In3ZnBa6Ge4 (C2)
functional: r2SCAN meta-GGA
formation enthalpy: -0.63 eV atom⁻¹

SnInHf4 (P4/mcc)
functional: r2SCAN meta-GGA
formation enthalpy: -0.22 eV atom⁻¹

AgAu2Y3Mg3 (P-62m)
functional: r2SCAN meta-GGA
formation enthalpy: -0.61 eV atom⁻¹

V3C (Pnma)
functional: DFT (PBEsol)
formation enthalpy: -0.39 eV atom⁻¹

Zn5AuNi6 (P2/m)
functional: BEEF-vdW
remark: doubtful: it includes the strain energy of another functional's geometry
formation enthalpy: -0.17 eV atom⁻¹

SnGaBa2As (P21/m)
functional: MS0
remark: doubtful: it includes the strain energy of another functional's geometry
formation enthalpy: -0.84 eV atom⁻¹

CoI3 (R-3), sheet, 1-layer
functional: HSE06 hybrid DFT
remark: doubtful: it includes the strain energy of another functional's geometry
formation enthalpy: -0.36 eV atom⁻¹

neptunium monoselenide (Fm-3m)
functional: DFT (PBEsol)
formation enthalpy: -0.87 eV atom⁻¹